DFT results

LAK on r2SCAN geometries predicts that an In atom (bonded to 5 O and 1 H; to 5 O without the defect; 1.55 Å from the defect) at an O vacancy holding one H (charge +1; as H on metal; the missing O was bonded to 1 In and 2 Ga; nearest metals In at 1.6 Å, Ga at 1.9 Å, Ga at 3.2 Å, In at 3.2 Å and Ga at 3.3 Å) in amorphous In-Ga-O with In:Ga = 2:1 (remark: such values missed their lab check, which had only other elements; a learned potential made the glass; includes a lasting rearrangement of the glass) has a ¹¹⁵In nuclear quadrupole coupling constant (C_Q) of 277 MHz.
HSE06 on r2SCAN geometries gives an In atom (bonded to 5 O; 3.00 Å from the defect) at interstitial H (charge -1; as a hydroxyl; nearest metals Ga at 2.3 Å, Ga at 2.4 Å, In at 2.8 Å, In at 3.0 Å and In at 3.1 Å) in amorphous In-Ga oxide (In:Ga = 3:1) (remark: such values missed their lab check, which had only other elements; a learned potential made the glass; it may ionize in a larger cell; metals trap two of the electrons, and in HSE06 such forms are almost never as stable as charge +1) a ¹¹⁵In nuclear quadrupole coupling constant (C_Q) of 176 MHz.